Calculated properties

When the reaction Ni* + 2 F* + HCOOH(g) → Ni vacancy + NiF(HCOO)(g) + HF(g) at a top Ni atom (originally bonded to 5 F) on NiF2(110) (1.20 nm² slab cell) is calculated with RPBE//r²SCAN+rVV10 (remark: r2SCAN+rVV10 missed its lab check on which materials etch), the overall reaction energy per atom removed is 2.66 eV.
When cubic SiC (3C, F-43m) with 3.12% of the carbon atoms replaced by thallium (1.5×10²¹ cm⁻³) (periodic array of neutral dopants, at the undoped r2SCAN lattice, no spin-orbit coupling) is calculated with HSE06 on r²SCAN geometries (remark: not checked against measurements; the conduction band edge is ill-defined), the shift on doping of the lowest level into which the conduction band edge splits (minority spin) is -0.371 eV, the spectral weight of the lowest level into which the conduction band edge splits (minority spin) is 30 %, the shift on doping of the second-lowest level into which the conduction band edge splits (minority spin) is 0.216 eV and the spectral weight of the second-lowest level into which the conduction band edge splits (minority spin) is 63 %.
We ran ωB97M-V//r²SCAN+rVV10 on the reaction Sn(CF3COO)* + F* + CF3COOH(g) → Sn(CF3COO)2* + HF(g) at a top Sn atom (originally bonded to 6 F) on SnF4(001) (1.65 nm² cell) (remark: not checked against measurements; a state may be metastable) and found that its reaction energy of the ligand's uptake is 0.53 eV.
When a shorted metal-ferroelectric-metal structure of Pca2_1 Hf0.5Zr0.5O2(001) with Ti-terminated TiN(111) as top and bottom electrodes (8 cation planes thick, ordered alloy, rock-salt TiN strained to fit the film, abrupt single-domain model, polarization counted from cubic fluorite, with W in place of all the outermost cations and 1 O added for each outermost cation at its top interface, polarized away from the top interface, at the interface that the polarization points toward) is calculated with r²SCAN+rVV10 (remark: not checked against measurements; the film became distorted at an interface; the film reconstructed here), the areal density of contacts from the film's Zr to the electrode's Ti is 13.9 per nm², the shortest length of contacts from the film's Zr to the electrode's Ti is 2.91 Å and the mean length of contacts from the film's Zr to the electrode's Ti is 3.39 Å.